RPBE ΔSCF on r²SCAN+rVV10 geometries run on (111)-oriented CoSi2 with a bare surface ending in the atomic planes Si, Co, Si, N atom (bonded to H and 2 C) of intact adsorbed pyrrole, θ = 0.91 nm⁻² (remark: its lab check passed, but had no case like this) finished: E_B(N 1s) (E_F = 0, calibrated to one experimental line) = 399.85 eV
r²SCAN ΔSCF on r²SCAN+rVV10 geometries run on Mo(110)-(2×1) with 0.5 ML of O in threefold hollow sites, N atom (bonded to 5 Mo of the surface) of reacted NF3 (split into N (on Mo) and 3 × F (on Mo)), θ = 0.89 nm⁻² (remark: its lab check passed, but had no case like this; other products may be lower) finished: E_B(N 1s) (E_F = 0, calibrated to one experimental line) = 397.33 eV
RPBE ΔSCF on r²SCAN+rVV10 geometries run on gaseous (tert-butyl)tris(dimethylamido)tin (Sn(tBu)(NMe2)3), N atom (bonded to 2 C and Sn; one of 3 alike), isolated molecule finished: N 1s binding energy (referenced to the vacuum level, calibrated to one measured line) = 403.13 eV, nitrogen 1s core-electron binding energy shift (ΔCEBE) from N bonded to 3 H in gaseous NH3 = -2.39 eV
r²SCAN ΔSCF on r²SCAN+rVV10 geometries run on Ru(0001), with a quarter layer of O in hcp hollows (2×2), N atom (in C6H14NSi; bonded to 2 C and Si) of reacted SiH3(NiPr2) (split into C6H14NSi (on O and Ru) and 3 × H (on Ru)), coverage 0.99 per nm² (remark: its lab check passed, but had no case like this; other products may be lower) finished: E_B(N 1s) (E_F = 0, calibrated to one experimental line) = 397.60 eV
PBEsol ΔSCF on r²SCAN+rVV10 geometries run on bare (0001) β-Si3N4, surface N atom (bonded to 2 Si, and to C of the adsorbate; 0.3 Å below the adsorbate-free surface's top heavy atom; one of 2 alike) beside intact adsorbed aniline, θ = 0.67 nm⁻² (remark: its lab check passed, but had no case like this; the surface is metastable, as it has a lower form) finished: N 1s core-electron binding energy (CEBE) from the adsorbate-free substrate's vacuum level on a scale anchored to one measured line = 403.15 eV, ΔE_B(N 1s) relative to the substrate line = 0.34 eV
RPBE ΔSCF on r²SCAN+rVV10 geometries run on pristine TiN (100) facet, surface N atom (bonded to 5 Ti, and to Hf of the adsorbate; 0.1 Å above the adsorbate-free surface's top heavy atom) beside the adsorbed product of the step HfCp(NMe2)3 → Hf(C5H5)(NMe2)2* + NMe2*, θ = 0.86 nm⁻² (remark: its lab check passed, but had no case like this; the program warned about the relaxation's electronic state; the product may have lower forms) finished: E_B(N 1s) (E_F = 0, calibrated to one experimental line) = 397.58 eV, ΔE_B(N 1s) relative to the substrate line = 0.36 eV
HSE06 ΔSCF on r²SCAN+rVV10 geometries run on hydroxylated α-cristobalite SiO2(101) (single silanols, 4.9 OH/nm²), N atom (in C4H14N3Sn; bonded to 2 C and Sn; one of 2 alike) of the adsorbed product of the step O-Sn(NMe2)3* + NH3 → O-Sn(NH2)(NMe2)2* + HNMe2 (earlier: Sn(NMe2)4 binds at O-H and loses NMe2 as HNMe2), θ = 0.61 nm⁻² (remark: its lab check passed, but had no case like this; the product may have lower forms) finished: N 1s core-electron binding energy (CEBE) from the adsorbate-free substrate's vacuum level on a scale anchored to one measured line = 404.24 eV
HSE06 ΔSCF run on a-HfO2-coated a-In2O3, added N atom (bonded to 1 H at 1.02 Å, 2 In at 2.07 to 2.10 Å and 1 Hf at 2.25 Å; 0.7 Å into the amorphous In2O3 from the interface) at an O vacancy with added NH (charge 0; 1.0 Å into the amorphous In2O3 from the interface) in a stack (remark: atoms' shifts narrowly missed their lab check; one small model of the interface) finished: N 1s core level to amorphous In2O3 VBM energy separation (calibrated to one measured peak) = 394.31 eV
PBEsol ΔSCF on r²SCAN+rVV10 geometries run on hydroxylated monoclinic HfO2(001), with 7.6 bridging OH per nm², N atom (in C6H16HfN2; bonded to 2 C and Hf, and to Hf of the surface) of the adsorbed product of the step O-H* + O-Hf(NEtMe)3* → (O)2Hf(NEtMe)2* + HNEtMe (earlier: Hf(NEtMe)4 binds at O-H and loses NEtMe as HNEtMe), coverage 0.95 per nm² (remark: its lab check passed, but had no case like this; the product may have lower forms) finished: N 1s core-electron binding energy (CEBE) from the adsorbate-free substrate's vacuum level on a scale anchored to one measured line = 402.97 eV
PBEsol ΔSCF on r²SCAN+rVV10 geometries run on am-Al2O3 with a surface OH concentration of 7.2 per nm², N atom (bonded to 2 C) of intact adsorbed 1,2,4-triazole, θ = 0.90 nm⁻² (remark: one small patch, and a learned potential made the glass; the surface is metastable, as it has a lower form) finished: N 1s core-electron binding energy (CEBE) from the adsorbate-free substrate's vacuum level on a scale anchored to one measured line = 404.87 eV
PBEsol ΔSCF on r²SCAN+rVV10 geometries run on bare Cu(111) slab, N atom (bonded to 3 Si, and to Cu of the surface) of intact adsorbed trisilylamine, θ = 1.14 nm⁻² (remark: its lab check passed, but had no case like this) finished: E_B(N 1s) (E_F = 0, calibrated to one experimental line) = 397.94 eV
r²SCAN ΔSCF on r²SCAN+rVV10 geometries run on bare Rh(111), N atom (bonded to 2 C and Zr, and to Rh of the surface; one of 3 alike) of intact adsorbed ZrCp(NMe2)3, coverage 1.01 per nm² (remark: its lab check passed, but had no case like this) finished: E_B(N 1s) (E_F = 0, calibrated to one experimental line) = 398.74 eV
r²SCAN ΔSCF on r²SCAN+rVV10 geometries run on bare C54-phase TiSi2(001), N atom (bonded to 3 F, and to Ti of the surface) of intact adsorbed NF3, θ = 0.64 nm⁻² (remark: its lab check passed, but had no case like this; the thin slab distorts; the surface is metastable, as it has a lower form; at best metastable, as a reacted form is lower) finished: E_B(N 1s) (E_F = 0, calibrated to one experimental line) = 405.22 eV
r²SCAN ΔSCF on r²SCAN+rVV10 geometries run on am-InGaZnO4 with a surface OH concentration of 6.9 per nm², N atom (bonded to 2 C and Zr; accepting an H bond from O) of intact adsorbed ZrCp(NMe2)3, θ = 0.86 nm⁻² (remark: its lab check passed, but had no case like this; one small patch, and a learned potential made the glass; the surface is metastable, as it has a lower form; at best metastable, as a reacted form is lower) finished: N 1s core-electron binding energy (CEBE) from the adsorbate-free substrate's vacuum level on a scale anchored to one measured line = 402.60 eV
r²SCAN ΔSCF on r²SCAN+rVV10 geometries run on Si(100)-(2×1), with one OH and one H on each dimer, and every OH on the same side of the row, N atom (bonded to 2 C and Ta; N-C 1.45 to 1.46 Å, N-Ta 1.98 Å) of intact adsorbed Ta(NMe2)5, coverage 0.85 per nm² (remark: its lab check passed, but had no case like this) finished: N 1s core-electron binding energy (CEBE) from the adsorbate-free substrate's vacuum level on a scale anchored to one measured line = 402.67 eV
r²SCAN ΔSCF on r²SCAN+rVV10 geometries run on pristine NiAl (110) facet, N atom (bonded to 2 C and Hf; one of 2 alike) of intact adsorbed HfCp(NMe2)3, θ = 1.08 nm⁻² (remark: its lab check passed, but had no case like this; the hole is probably overscreened in this small cell; a charge-transfer final state, so the main line may lie higher) finished: E_B(N 1s) (E_F = 0, calibrated to one experimental line) = 399.11 eV